First-principles data

With HSE, we obtain for the C_B-V_B associate in cubic BN (charge 0, spin 1, about Cs symmetry, nucleus: B with 4 N at 1.52 to 1.59 Å, 1.52 Å from the atom with the most spin, mean of 2 alike) a ¹¹B quadrupolar coupling constant CQ of -0.44 MHz, an asymmetry parameter of the electric-field-gradient (EFG) tensor of 0.78, a Voronoi spin population of the atom of -0.003 electrons, a s-orbital spin population in the atom's PAW sphere of -0.003 electrons and a spin-up minus spin-down p occupation in the atom's PAW sphere of -0.009 electrons.